Computed values

| Compound | Symmetry | System | Functional | Density of states within about 0.4 eV of the Fermi level [states/eV per atom] |
|---|---|---|---|---|
| CeMo2CSi2 | P4/mmm, no. 123 | point defect As_Si, 1/8 substitution | GGA-PBEsol | 1.359 |
| Ti4Ag4Cu4AlGa3 | P-43m, no. 215 | - | DFT-LDA | 0.605 |